* Ti2N [P42/mnm], Na on Ti's site: RPBE on r²SCAN geometries (remark: not checked against measurements) solution energy (against bulk Na and bulk Ti) 3.66 eV
* Al(111) with no preadsorbed species, band of the C-C stretch of CH bonded to two C (mixed with the bend of CH bonded to two C; the highest in wavenumber of 4 such; one mode per cell) at the reacting site after the step RuCp2 → Ru(C5H5)* + C5H5*, slab model with a cell area of 1.1 nm²: rev-vdW-DF2 (remark: not checked against measurements; the product may have lower forms) infrared intensity (per cell, field normal to the surface) 0.1 km/mol
* orthorhombic Pmc2₁ MgZnO2 with Ta at 1.3×10²¹ cm⁻³ on 6.25% of Zn sites, ordered alloy, neutral dopant supercell, cell not relaxed after doping (undoped r2SCAN lattice), m site, no spin-orbit: HSE06 on r²SCAN geometries (remark: not checked against measurements; another form is close in energy, and other methods may prefer it; its carriers are neither clearly free nor bound) shift of the valence band edge on doping (aligned at the host's cores) -0.060 eV, spectral weight kept by the valence band edge 79 %, share of the valence band edge on Ta 0.1 %
* the reaction Ni(dmap)2(g) + 3 SiH2I2(g) → NiSi(s) + 2 SiI3OCH(CH2N(CH3)2)(CH3)(g) + 3 H2(g), dmap: 1-dimethylamino-2-propoxide: r²SCAN+rVV10//rev-vdW-DF2 (remark: this method missed its lab check, putting depositions too far uphill) electronic reaction energy -3.62 eV, reaction free energy with each gas at 1 bar (200 °C) -4.02 eV, reaction free energy with each gas at 1 bar (300 °C) -4.09 eV, reaction free energy with each gas at 1 bar (400 °C) -4.17 eV